Computed values

r²SCAN on HSE06 geometries gives an indium–oxygen divacancy ($\mathrm{v_{In}}$–$\mathrm{v_{O}}$) in c-indium sesquioxide (charge 0, spin 1/2, on the In site with 6 O at a mean 2.19 Å, about C1 symmetry, nucleus: In with 6 O at 2.13 to 2.25 Å, 2.25 Å from the atom with the most spin) (remark: this charge is never the stable one; the isotropic part lacks core polarization) an A$_{iso}$(¹¹⁵In) of -73.2 MHz and an anisotropic ¹¹⁵In hyperfine interaction constant b (A∥ = a + 2b) of -2.69 MHz.